Computed values

Calculations on cubic rubidium sulfide with r2SCAN+rVV10 and r2SCAN yield a strongest infrared line of 155 cm-1, a strongest infrared line's intensity of 430 km/mol, a total infrared intensity of 430 km/mol and a highest polar longitudinal frequency of 212 cm-1.